Simulation summary

[LDA] L12 HfRh3, under 4 GPa: average DOS within approximately ±0.2 eV of the Fermi level = 0.866 states/eV per atom, average electron speed at the Fermi level = 4.378 10⁵ m/s
[r²SCAN] GeTi3O8 in P312, -1.5% uniaxial strain along [0001] (remark: without LO-TO splitting): highest optical phonon frequency at Γ = 1047 cm^-1